Calculated properties

| crystal | method | formation energy [eV/atom] |
|---|---|---|
| B2 MgAu | MACE-MPA-0 (machine-learned potential) | -0.61 |